First-principles data

crystal, symmetry, experiment, method, remark, E_f [eV per atom]
Cu2ZnGeSe4, I-4, -, AM05, -, -0.34
CdI2-type MgI2, -, formation enthalpy -84.8 kcal/mol, r2SCAN+rVV10, -, -1.22
tetragonal Sr2CuO2Br2, I4/mmm, -, RPBE, it relaxed far from the starting structure, -1.82
CoS2, Pa-3, "formation enthalpy -32.1 kcal/mol (cattierite, 298 K)", revTPSS, -, -0.36
hexagonal Nd3Ni13B2, P6/mmm, -, GGA-PBE, -, -0.37
chalcopyrite ZnGeAs2, I-42d, formation enthalpy -73.2 kJ/mol, revPBE, -, -0.15
NaCl-type AgF, -, "formation enthalpy -48.5 kcal/mol, or -1.05 eV/atom (NaCl type, 298 K)", "BEEF-vdW, with its ensemble's spread", -, -1.10
beta-K3AlF6, -, K3AlF6 (I41/a): formation enthalpy -3358.1 kJ/mol, PBE+D3, -, -3.22